Simulation summary

Task: estimate the r2SCAN ΔSCF on r2SCAN+rVV10 geometries result for an N atom (bonded to 2 C and Sb, and to Cu of the surface; one of 2 alike) of intact adsorbed Sb(NMe2)3 on clean (111) surface of copper (coverage 1.14 per nm²) (remark: not checked against measurements).
Answer: core-level N 1s binding-energy shift (relative to N bonded to 2 C and Sb in gaseous Sb(NMe2)3, after adding the adsorbate-free surface's work function) -1.03 eV, initial-state part of the N 1s shift (relative to N bonded to 2 C and Sb in gaseous Sb(NMe2)3, after adding the adsorbate-free surface's work function) 1.53 eV and final-state (screening) part of the N 1s shift (relative to N bonded to 2 C and Sb in gaseous Sb(NMe2)3, after adding the adsorbate-free surface's work function) -2.56 eV